When Ag2MgSiSeS3 (#8) is calculated with r²SCAN, the net spin moment is 0.00 μB per atom.
When CaV4Se8 (#216) is calculated with r²SCAN, the net spin moment is 0.46 μB per atom.